Task: estimate the r²SCAN0 result for Ba₂₄Sr₁₁LuO₃₆ (space group Pmmm) (spin-paired calculation).
Answer: density ρ 5.95 g/cm³

Task: estimate the r²SCAN+rVV10 result for Tb4SnSe3 (space group I4/mmm).
Answer: density ρ 8.09 g/cm³, energy above the lowest-energy combination of other phases -10 meV per atom and N(EF) 0.32 per eV per atom

Q: What does HSE06+D3 give for CuGeAsSe (space group R3m)?
A: The density ρ is 5.75 g/cm³ and the energy above the lowest-energy combination of other phases is -1 meV per atom.

Q: What does r²SCAN give for ThAl₁₂ (space group I4/mmm)?
A: The density ρ is 4.08 g/cm³, the energy above the lowest-energy combination of other phases is 20 meV per atom, the E_coh is 3.88 eV/atom and the N(EF) is 0.42 per eV per atom.